Calculated properties

Q: What does DFT-HSE06 give for W_Al in corundum (Al2O3) (net spin 3 μB at charge 0 and 2 μB at charge -1) (remark: a lower electronic state was found; a lower state was found; such values missed their lab check)?
A: The emission FWHM at 0 K for hole capture in charge state -1 is 0.70 eV.

Q: What does HISS give for N_O in cubic Sc2O3 (net spin 1 μB at charge +4 and 2 μB at charge +3, in a metastable form at charge +4) (remark: may be a broken-symmetry spin state; one charge is never the lowest (negative U); an unsure charge correction; such values missed their lab check)?
A: The full width at half maximum of the emission band at 0 K for electron capture at charge +4 is 0.68 eV.

Q: What does DFT-r2SCAN give for V_O in alpha-quartz GeO2 [P3121] (net spin 1 μB at charge +1 and 0 μB at charge 0, in a metastable form at charge 0) (remark: one charge is never the lowest (negative U); such values missed their lab check)?
A: The emission FWHM at 0 K for hole capture in charge state 0 is 0.50 eV.

Task: estimate the HISS result for S_O-V_O in monoclinic Ga2O3 (on the O site with 3 Ga neighbours at a mean 1.91 Å and the O site with 3 Ga neighbours at a mean 1.87 Å, net spin 1 μB at charge +1 and 0 μB at charge 0, in a metastable form at charge +1) (remark: one charge is never the lowest (negative U); such values missed their lab check).
Answer: full width at half maximum of the emission band at 0 K for electron capture at charge +1 0.54 eV

Q: What does HISS give for V_Si-H_i in zinc-blende SiGe (an ordered alloy, net spin 2 μB at charge -1 and 1 μB at charge -2) (remark: the spin is unsure; such values missed their lab check)?
A: The emission FWHM at 0 K for hole capture in charge state -2 is 0.13 eV.

Q: What does DFT-r2SCAN give for Pd_Ga in ZB GaAs (net spin 2 μB at charge +1 and 3 μB at charge 0) (remark: the spin is unsure; such values missed their lab check)?
A: The full width at half maximum of the emission band at 0 K for electron capture at charge +1 is 0.08 eV.

Task: estimate the HISS result for Cr_Al in zinc-blende AlAs [F-43m] (net spin 3 μB at charge 0 and 4 μB at charge -1) (remark: such values missed their lab check).
Answer: full width at half maximum of the emission band at 0 K for electron capture at charge 0 0.15 eV and emission FWHM at 0 K for hole capture in charge state -1 0.16 eV

Task: estimate the HISS result for S on O's site in HfZrO4 [Pc] (on the O site with 1 Hf + 2 Zr neighbours at a mean 2.11 Å, net spin 0 μB at charge 0 and 1 μB at charge -1, in a metastable form at charge 0) (remark: the host also self-traps holes; such values missed their lab check).
Answer: emission FWHM at 0 K for hole capture in charge state -1 0.54 eV

Q: What does DFT-r2SCAN give for Cr_Zn in zinc-blende ZnS [F-43m] (net spin 4 μB at charge 0 and 5 μB at charge -1) (remark: such values missed their lab check)?
A: The full width at half maximum of the emission band at 0 K for electron capture at charge 0 is 0.19 eV.

Task: estimate the DD-r2SCAN result for Cu_Y in C-type Y2O3 (on the Y site with 6 O neighbours at a mean 2.28 Å, net spin 1 μB at charge -1 and 0 μB at charge -2) (remark: it has rearranged away from the named sites; the host also self-traps holes; such values missed their lab check).
Answer: emission FWHM at 0 K for hole capture in charge state -2 0.51 eV

Task: estimate the DFT-r2SCAN result for As_O in monoclinic ZrO2 [P21/c] (on the O site with 3 Zr neighbours at a mean 2.09 Å, net spin 0 μB at charge +3 and 1 μB at charge +2, in a metastable form at charge +3) (remark: it has rearranged away from the named sites; one charge is never the lowest (negative U); such values missed their lab check).
Answer: full width at half maximum of the emission band at 0 K for electron capture at charge +3 0.43 eV

Task: estimate the DD-r2SCAN result for Ir_Al in w-AlN (net spin 2 μB at charge 0 and 3 μB at charge -1) (remark: such values missed their lab check).
Answer: full width at half maximum of the emission band at 0 K for electron capture at charge 0 0.47 eV and emission FWHM at 0 K for hole capture in charge state -1 0.44 eV